{"formula": "diamond (carbon)", "case": "complex of substitutional sulfur and hydrogen in an interstitial position (S(C)–Hᵢ), charge 0, spin 1/2, about Cs symmetry, nucleus: H with 1 S at 1.28 Å, part of the defect, 1.28 Å from the atom with the most spin", "xc": "r2SCAN on HSE06 geometries", "isotropic ¹H HFCC a_iso [MHz]": -4.92, "axial component b of the ¹H hyperfine tensor (with A∥ = a + 2b) [MHz]": 5.22, "Voronoi atomic spin population ρ [electrons]": 0.015}